Computed values

Q: What does r2SCAN+SOC give for a neutral Rh-on-Mg antisite in Mg3Y3RhCuZn (P3) (27-atom cell)?
A: The DOS near E_F (about ±0.4 eV) is 0.707 states/eV per atom.

Q: What does DFT-HSE06 give for IrAg2Zn5 (C2/m)?
A: The DOS near E_F (about ±0.4 eV) is 0.233 states/eV per atom.

Q: What does DFT-PBEsol give for Au₆CuInSn₈ (P3̄m1, #164) (remark: doubtful)?
A: The DOS near E_F (about ±0.4 eV) is 0.353 states/eV per atom.

Task: estimate the DFT-PBEsol result for Ca-site Sr (Sr(Ca)) in CaPtAl (P4/nmm, #129) (1 out of 8).
Answer: DOS near E_F (about ±0.4 eV) 0.523 states/eV per atom

Q: What does DFT-r2SCAN give for Ga substituting for Ni in MnPdNiAu (I-4m2) (1 in 8) (remark: doubtful)?
A: The DOS near E_F (about ±0.4 eV) is 0.569 states/eV per atom, the spin polarisation in the vicinity of the Fermi level is -6.23 % and the largest atomic spin magnetic moment is 4.173 μB.

Task: estimate the DFT-PBEsol result for Co₂Cu₂Al (R3̄m, #166).
Answer: DOS near E_F (about ±0.4 eV) 0.967 states/eV per atom

Task: estimate the BLYP result for a neutral missing Pt atom (v(Pt)) in YPt₂Ge (P6₃/mmc, #194) (supercell size: 32 atoms).
Answer: DOS near E_F (about ±0.4 eV) 0.454 states/eV per atom

Q: What does r2SCAN+SOC give for Se-site P (P(Se)) (site 1 of 2) in MgScSe₂ (R3m, #160) (1 out of 14)?
A: The DOS near E_F (about ±0.4 eV) is 0.501 states/eV per atom.